DFT results

the reaction NH3* + Br* → NH2* + HBr* on Al-terminated D023-ZrAl3(110) by rev-vdW-DF2 (remark: this method missed its lab check) → transition-state energy relative to the separately adsorbed reactants 1.59 eV
the reaction Cu(hfac)2* + H* → Cu(hfac)* + Hhfac* on Al/Cu-terminated η2-CuAl(001) (axes b < c < a), Hhfac: hexafluoroacetylacetone (enol), hfac: hexafluoroacetylacetonate by RPBE//rev-vdW-DF2 → transition-state energy relative to the separately adsorbed reactants 1.49 eV
the reaction Ti(N(CH3)2)2Cl2* + SiH3* → Ti(N(CH3)2)2Cl* + SiH3Cl* on Si/Ti-terminated Ti5Si3(0001) by optB88-vdW//rev-vdW-DF2 (remark: the same calculation in rev-vdW-DF2 missed its lab check; the program warned about an electronic state; the barrier may be too low, as DFT didn't follow the whole path; the barrier may be far too high, as the path may not begin at the reactant's lowest pose) → transition-state energy relative to the separately adsorbed reactants 0.97 eV
reaction MoH2Cp2* + H* → MoHCp2* + H2* on Mo(111) by RPBE//rev-vdW-DF2 (remark: an adsorbate's ring lies on the surface, and has nearly left its metal; the barrier may be far too high, as the path may not begin at the reactant's lowest pose) → transition-state energy relative to the separately adsorbed reactants 2.66 eV
step RhH(CO)4* + H* → Rh(CO)4* + H2* on Rh(111) with a preadsorbed H coverage of 9.9 nm⁻², 1.01 nm² cell by r2SCAN+rVV10//rev-vdW-DF2 (remark: the same calculation in rev-vdW-DF2 missed its lab check on clean surfaces' barriers; an adsorbed state may be short-lived; it may split as it lands; the path may rise further; only an estimate, as no saddle converged; the slab's lower magnetic state isn't used) → transition-state energy relative to the separately adsorbed reactants 0.67 eV
reaction Mo(N(CH3)2)2* + H* → Mo(N(CH3)2)* + HN(CH3)2* on Mo/Si-terminated tetragonal MoSi2(110) by r2SCAN+rVV10//rev-vdW-DF2 (remark: the same calculation in rev-vdW-DF2 missed its lab check; the saddle is only one stage's, and another may be higher; DFT didn't follow the whole path) → transition-state energy relative to the separately adsorbed reactants 1.23 eV
Langmuir–Hinshelwood step cyclo[C(O)CH2CH2CHCHCH2CH2CH](a) + O(a) → cyclo[C(O)CH2CH2CCHCH2CH2CH](a) + OH(a) over Pt(111) by optB88-vdW//rev-vdW-DF2 (remark: the same calculation in rev-vdW-DF2 missed its lab check) → transition-state energy relative to the separately adsorbed reactants 1.16 eV
NiCl2* + Al* -> AlCl* + NiCl* step on the Al-terminated NiAl(100) slab by optB88-vdW//rev-vdW-DF2 (remark: the same calculation in rev-vdW-DF2 missed its lab check; the saddle is only one stage's, and another may be higher; DFT didn't follow the whole path) → transition-state energy relative to the separately adsorbed reactants 0.73 eV
the reaction HfBr4* + Si* → HfBr3* + SiBr* on Si-terminated HfSi(210) (axes b < c < a) by rev-vdW-DF2 (remark: this method missed its lab check) → transition-state energy relative to the separately adsorbed reactants 1.30 eV
step Ir(CH2CHCH2)(CO)3* + H* → Ir(CO)3* + CH3CHCH2* on Ir(211) with a preadsorbed H coverage of 5.5 nm⁻², 1.82 nm² cell by r2SCAN+rVV10//rev-vdW-DF2 (remark: the same calculation in rev-vdW-DF2 missed its lab check on clean surfaces' barriers; an adsorbed state may be short-lived; it may split as it lands; only an estimate, as no saddle converged) → transition-state energy relative to the separately adsorbed reactants 0.61 eV
reaction Ru(Me-amd)* + H* → Ru* + HMe-amd* on Al/Ru-terminated RuAl(110), HMe-amd: N,N'-dimethylacetamidine, Me-amd: N,N'-dimethylacetamidinate by rev-vdW-DF2 (remark: this method missed its lab check; the saddle is only one stage's, and another may be higher; DFT didn't follow the whole path) → transition-state energy relative to the separately adsorbed reactants 1.81 eV
NH3* + I* → NH2* + HI* step on Sc/Si-terminated ScSi(010) in the c < a < b axis setting by rev-vdW-DF2 (remark: this method missed its lab check; a lower path, on which other bonds change too, may exist) → transition-state energy relative to the separately adsorbed reactants 2.26 eV
the reaction Ru(EtCp)(dmpd)* + O* → Ru(EtCp)* + CH3C(CH2)CHC(CH3)CH2O* on Ru(10-11), dmpd: 2,4-dimethylpentadienyl by rev-vdW-DF2 (remark: this method missed its lab check; only an estimate, as no saddle converged) → transition-state energy relative to the separately adsorbed reactants 0.60 eV
the reaction IrCl(CO)3* + H* → Ir(CO)3* + HCl* on Al/Ir-terminated IrAl(110) precovered with 7.8 H per nm², 1.02 nm² cell by RPBE//rev-vdW-DF2 (remark: a bond is so stretched that an adsorbate may be little more than its pieces; an adsorbed state may be short-lived; the layer rearranges into a higher form than its reference, and a lower one may exist) → transition-state energy relative to the separately adsorbed reactants 1.09 eV
the reaction W(C2H5)Cl5* + H* → WCl5* + C2H6* on W(110) by optB88-vdW//rev-vdW-DF2 (remark: the same calculation in rev-vdW-DF2 missed its lab check; only an estimate, as no saddle converged) → transition-state energy relative to the separately adsorbed reactants 0.15 eV
reaction Ti(CH3)2Cp2* + H* → Ti(CH3)2(Cp)* + CpH* on Si-terminated C54-TiSi2(111) precovered with 13.2 H per nm², 1.82 nm² cell by rev-vdW-DF2 (remark: this method missed its lab check on clean surfaces' barriers; the surface itself rearranges; the layer rearranges into a lower form than its reference; the layer has a lower arrangement that the search missed; the search may have missed a lower arrangement of the layer; may include a further rebuilding of the surface; only an estimate, as no saddle converged) → transition-state energy relative to the separately adsorbed reactants 1.66 eV